First-principles data

When the reaction O-H* + Hf(MeCp)2Me(OMe) → O-Hf(MeCp)2Me* + MeOH (Hf(MeCp)2Me(OMe) = methoxo(methyl)bis(methylcyclopentadienyl)hafnium) at a full inhibitor layer of (dimethylamino)trimethylsilane (bound by SiMe3(NMe2) + H* → SiC3H9* + C2H7N; 2.8 per nm²), less one molecule per cell, on amorphous SiO2 with 4.1 OH/nm² (cell footprint 1.45 nm², gas pressure set to 10 Pa) is calculated with transition-state theory on rev-vdW-DF2//r²SCAN+rVV10 (remark: not checked against measurements; an unconfirmed saddle; one patch of a glass that a learned potential made; the separated products may be too high; the slab has a lower form; with estimated vibrations), the lg(r_net / s⁻¹) per site, competing pathways excluded, T = 150 °C is -5.4, the lg(r_net / s⁻¹) per site, competing pathways excluded, T = 250 °C is -4.6 and the lg(r_net / s⁻¹) per site, competing pathways excluded, T = 350 °C is -4.3.

We ran transition-state theory on rev-vdW-DF2//r²SCAN+rVV10 on the reaction N-H* + Mo(NtBu)2(NMe2)2 → N-Mo(NtBu)2(NMe2)* + HNMe2 (Mo(NtBu)2(NMe2)2 = bis(tert-butylimido)bis(dimethylamido)molybdenum) at a full inhibitor layer of butanal (bound by butanal → C4H8O*; 0.9 per nm²) on amorphous Si3N4 with surface densities of 4.3 NH2 and 4.3 NH per nm² (cell footprint 1.16 nm², gas pressure set to 10 Pa) (remark: not checked against measurements; crowded by its periodic images; its edge-sharing tetrahedra may be unusually reactive; one patch of a glass that a learned potential made; the slab has a lower form; with estimated vibrations) and found that its lg(r_net / s⁻¹) per site, competing pathways excluded, T = 150 °C is -1.7, its lg(r_net / s⁻¹) per site, competing pathways excluded, T = 250 °C is -2.3 and its lg(r_net / s⁻¹) per site, competing pathways excluded, T = 350 °C is -2.6.

We ran transition-state theory on r²SCAN+rVV10 on the reaction [C4H4N]* + Hf(NMe2)4 → NMe2* + [C4H4N]Hf(NMe2)3 (Hf(NMe2)4 = tetrakis(dimethylamido)hafnium) at a full inhibitor layer of pyrrole (bound by pyrrole + OH* → C4H4N* + H2O; 3.3 per nm²) on amorphous HfO2 with 6.7 OH/nm² (cell footprint 1.19 nm², gas pressure set to 10 Pa) (remark: not checked against measurements; from a constrained structure, not a true saddle; in the adsorbed product the ligand only bridges to the surface; one patch of a glass that a learned potential made; other bonds change too; the constraint may raise the top; with estimated vibrations) and found that its lg(r_net / s⁻¹) per site, competing pathways excluded, T = 150 °C is -14.4, its lg(r_net / s⁻¹) per site, competing pathways excluded, T = 250 °C is -13.1 and its lg(r_net / s⁻¹) per site, competing pathways excluded, T = 350 °C is -12.2.

We ran transition-state theory on rev-vdW-DF2//r²SCAN+rVV10 on the reaction RuO4 → RuO3* + O* at a full inhibitor layer of pyridine (bound by pyridine → pyridine*; 2.5 per nm²) on bare Ru(0001) surface (cell footprint 1.57 nm², gas pressure set to 10 Pa) (remark: not checked against measurements; an unconfirmed saddle; its electronic state is in doubt; other bonds change too; with estimated vibrations) and found that its lg(r_net / s⁻¹) per site, competing pathways excluded, T = 150 °C is 4.3, its lg(r_net / s⁻¹) per site, competing pathways excluded, T = 250 °C is 4.2 and its lg(r_net / s⁻¹) per site, competing pathways excluded, T = 350 °C is 4.0.